Calculated properties

Crystal	Symmetry	Case	Functional	Result
orthorhombic CaMn₂O₄	No. 43	compare: structure	RPBE against the same structure relaxed again	relative energy ΔE_RPBE with respect to the trial's reported lower-energy structure 7 meV/atom
orthorhombic YSc₂Mo₄Ge₂Si₂	No. 71	-	r2SCAN meta-GGA	average formation energy E_f for a vacancy set 2.39 eV